{"compound": "YAg", "space_group": "P6_3/mmc", "method": "LDA", "remark": "without LO-TO splitting", "highest phonon wavenumber at q = 0 (without LO–TO splitting) [cm⁻¹]": 153}
{"compound": "BiSbIn2O6", "space_group": "Pmn2_1", "system": "uniaxial strain ε = -1% along [001]", "method": "GGA-PBEsol", "V/N [Å³/atom]": 13.4}
{"compound": "Pd2InF8", "space_group": "C2/m", "system": "+1% uniaxial strain along [010]", "method": "PET-MAD-S 1.6 (machine-learned potential)", "minimum optical phonon frequency ω_min at the Γ point (imaginary modes negative) [cm⁻¹]": 70.35}
{"compound": "MgHgS2", "space_group": "R-3m", "method": "SG4", "minimum optical phonon frequency ω_min at the Γ point (imaginary modes negative) [cm⁻¹]": 80.89, "mean clamped-ion dielectric constant": 6.035, "long-wavelength index of refraction (isotropic average)": 2.457, "birefringence Δn (ne − no)": 0.902}
{"compound": "Ta3Ti2CN4", "space_group": "P3m1", "method": "SCAN", "electronic density of states near the Fermi level (within about 0.2 eV) [states/eV per atom]": 0.317, "spin polarization near the Fermi level [%]": 2.24, "maximum spin magnetic moment on a single atom [μ_B]": 0.675}
{"compound": "LaIn2BiTe4", "space_group": "P2/m", "system": "under biaxial strain of +1.2% in the (001) plane", "method": "GGA-PBEsol", "V/N [Å³/atom]": 34.2}
{"compound": "ZrTa2Ru", "space_group": "P4mm", "method": "LDA", "electronic density of states near the Fermi level (within about 0.2 eV) [states/eV per atom]": 0.713, "mean magnitude of the group velocity on the Fermi surface [10⁵ m/s]": 5.241}
{"compound": "Zr3Zn", "space_group": "Pmmm", "method": "HSE", "calculated VBM–CBM gap [eV]": 0.00}